According to rev-vdW-DF2, ZrBeTe (space group R-3m, No. 166) has an E_f of -0.44 eV per atom.
According to r²SCAN, RbFeC2O6 (space group R-3m, No. 166) has a ρ of 3.42 g/cm^3, a ΔE vs. competing phases of 17 meV per atom and a cohesion energy of 5.41 eV per atom.
At the r²SCAN level, lutetium cobaltite perovskite shows an E_f of -2.59 eV per atom.
At the r²SCAN with independent particles and HSE06's gap level, MgNaP (space group Pnma, No. 62) (gap: HSE06, wavelength: 400, thickness: 500) shows an electronic contribution to the relative permittivity at the independent-particle level of 6.84.